When a free-standing (101) film of 5 cation layers cut from tetragonal (P42/nmc) Hf0.5Zr0.5O2 (indexed on a 3.6 × 3.6 × 5.2 Å cell, Hf and Zr in alternate planes, with 1 H2O taken up on each face per 45 Å² cell) is calculated with r2SCAN+rVV10 (remark: not checked against measurements; sensitive to the arrangement of H; the k-mesh can miss a band edge), the electron affinity (from the bulk band edge, face with the higher vacuum level) is 2.43 eV and the electron affinity (from the bulk band edge, face with the lower vacuum level) is 2.38 eV. We ran one-shot HSE06 on r2SCAN+rVV10 orbitals and geometries on an isolated slab of 6 cation layers cleaved from bulk brookite TiO2 parallel to (100) (indexed with a = 9.2 Å, b = 5.4 Å, c = 5.1 Å, slab cell relaxed in plane, per-area values normalized to the as-cut area, no adsorbates) (remark: not checked against measurements; one-shot gaps come out too wide in this compound; the k-mesh can miss a band edge) and found that its electron affinity (from the bulk band edge, mean of both faces) is 4.56 eV. We ran HSE06 on r2SCAN+rVV10 geometries on a vacuum-separated HfO2 (010) slab containing 6 cation planes and constructed from the non-centrosymmetric orthorhombic structure (space group Pca2_1) (polar c axis, 2 NH substituting for O per face in a 26 Å² surface cell) (remark: not checked against measurements; sensitive to the arrangement of H; the k-mesh can miss a band edge) and found that its electron affinity (from the bulk band edge, mean of both faces) is 0.45 eV. When a vacuum-separated ZrO2 (111) slab containing 3 cation layers and constructed from the monoclinic structure (space group P21/c) (each face losing 4 O per 49 Å² and gaining 2 F for every O lost) is calculated with one-shot HSE06 on r2SCAN+rVV10 orbitals and geometries (remark: not checked against measurements; the k-mesh can miss a band edge), the electron affinity (from the bulk band edge, mean of both faces) is 5.01 eV. We ran r2SCAN+rVV10 on an unsupported ultrathin film of rutile-phase SnO2 (P42/mnm) consisting of 4 cation planes parallel to (100) (unpassivated) (remark: not checked against measurements; the k-mesh can miss a band edge) and found that its electron affinity (from the bulk band edge, mean of both faces) is 6.55 eV. We ran r2SCAN+rVV10 on the 10-cation-layer free-standing (0001) slab of hexagonal wurtzite AlN (P63mc) (2×2 in-plane supercell, A = 33 Å², 3 OH⁻ added to the positive termination and an equal number of H⁺ to the negative one) (remark: not checked against measurements; sensitive to the arrangement of H; the k-mesh can miss a band edge) and found that its electron affinity (from the bulk band edge, polarization's positive face) is 1.52 eV and its electron affinity (from the bulk band edge, polarization's negative face) is -1.22 eV. When the 3-cation-layer free-standing (10-10) slab of hexagonal wurtzite ZnO (P63mc) (unpassivated) is calculated with one-shot HSE06 on r2SCAN+rVV10 orbitals and geometries (remark: not checked against measurements; the k-mesh can miss a band edge), the electron affinity (from the bulk band edge, mean of both faces) is 4.87 eV. We ran one-shot HSE06 on r2SCAN+rVV10 orbitals and geometries on a free-standing fluorite-type CeO2 (Fm-3m) nanosheet with (110) faces and 8 cation layers (NH substituted for O on both faces, 2 per face per 42 Å² cell) (remark: not checked against measurements; sensitive to the arrangement of H; one-shot gaps come out too wide in this compound; the k-mesh can miss a band edge) and found that its electron affinity (mean of both faces) is 1.58 eV and its theoretical band gap (counting any surface states) is 3.2 eV.